First-principles data

When the etch step (*O)2SiF2 + Cl(g) → (*O)SiClF2 + *O• (Cl• breaking the Si-O back bond, from the Si side) on α-quartz SiO2(0001) slab with 9.7 F nm⁻² on the surface (1.44 nm² surface cell) is calculated with transition-state theory on r2SCAN+rVV10 (remark: this method missed its lab check on barriers; semilocal DFT tends to lower or remove radicals' barriers), the log10 of the kinetic constant in s⁻¹ for the adsorbed molecule passing over the barrier at 25 °C is -10.8 and the log10 of the kinetic constant in s⁻¹ for the adsorbed molecule passing over the barrier at 250 °C is -0.8.
When the reaction Ge2H5* → GeH* + GeH4(g) (elimination from an adsorbed fragment; the group's GeH3 leaves with one of its own H atoms) at the two atoms of one dimer (Ge-Ge2H5 and Ge-H) on hydrogen-passivated (2×1) reconstruction of the silicon (001) surface, outside the reaction site (2.36 nm² surface cell) is calculated with transition-state theory on r2SCAN+rVV10 (remark: not checked against measurements; the products lie above the transition state), the log10(k/s⁻¹) from the start of the reaction path at 400 °C is 2.1, the log10(k/s⁻¹) from the start of the reaction path at 600 °C is 4.6, the log10(k/s⁻¹) from the start of the reaction path at 800 °C is 6.2 and the log10(k/s⁻¹) from the start of the reaction path at 1000 °C is 7.3.